First-principles data

According to r2SCAN with semicore states, an O atom (bonded to 1 In and 2 Ga at 1.82 to 2.04 Å) in amorphous InGaZnO₄ cooled from the melt at 270 K/ps (pristine, quenched model 8) (remark: such values missed their lab check; a learned potential made the glass) has a ¹⁷O quadrupolar coupling constant C_Q of 4.82 MHz.